Calculated properties

Ca2Pt6GeP (Pmmn) by r²SCAN -> reflectance (450 nm) 53 %, reflectance (550 nm) 52 %, reflectance (633 nm) 49 %, reflectance (650 nm) 50 %
Ca4AgAu3 (Pmm2) by r²SCAN -> reflectance (450 nm) 51 %, reflectance (550 nm) 51 %, reflectance (633 nm) 59 %, reflectance (650 nm) 61 %
trinickel boride (P2₁/m, no. 11) by r²SCAN -> reflectance (450 nm) 46 %, reflectance (550 nm) 55 %, reflectance (633 nm) 64 %, reflectance (650 nm) 64 %
Cu₂Tl₂SeS₃ (C2, no. 5) by r²SCAN -> reflectance (450 nm) 24 %, reflectance (550 nm) 30 %, reflectance (633 nm) 34 %, reflectance (650 nm) 35 %